DFT results

F-covered monoclinic HfO2(-111), 18.3 F atoms/nm², ligand transfer F* + SiBr4 → Br* + SiFBr3, which hands Br to a top Hf atom (originally bonded to 5 F and 3 O), 1.31 nm^2 surface supercell; r²SCAN+rVV10 (remark: the starting site has a lower form; the surface is metastable, as it has a lower form); qTS(F) of the reacting atom (Bader) -0.86 e; qTS(Si) of the reacting atom (Bader) 2.70 e; qTS(Br) of the reacting atom (Bader) -0.55 e
SnF4 surface with (001) orientation, ligand transfer F* + TiCl4 → Cl* + TiFCl3, which hands Cl to a top Sn atom (originally bonded to 6 F; already with 1 Cl in place of as many F), 1.65 nm^2 surface supercell; r²SCAN+rVV10 (remark: the saddle may be that of another motion); qTS(F) of the reacting atom (Bader) -0.73 e; qTS(Ti) of the reacting atom (Bader) 2.11 e; qTS(Cl) of the reacting atom (Bader) -0.57 e
glassy HfF4, ligand transfer F* + AlH(CH3)2 → H* + AlF(CH3)2, which hands H to a top Hf atom (originally bonded to 6 F), 1.39 nm^2 surface supercell; r²SCAN+rVV10 (remark: one site of one small amorphous model); qTS(F) of the reacting atom (Bader) -0.76 e; qTS(Hf) of the reacting atom (Bader) 2.79 e; qTS(Al) of the reacting atom (Bader) 2.41 e; qTS(H) of the reacting atom (Bader) -0.58 e
LaF3 surface with (0001) orientation, ligand transfer F* + B(OCH3)3 → OCH3* + BF(OCH3)2, which hands OCH3 to a top La atom (originally bonded to 9 F), 1.33 nm^2 surface supercell; r²SCAN+rVV10 (remark: the saddle covers only a later part of the step); qTS(F) of the reacting atom (Bader) -0.87 e; qTS(B) of the reacting atom (Bader) 2.44 e; qTS(O) of the reacting atom (Bader) -1.23 e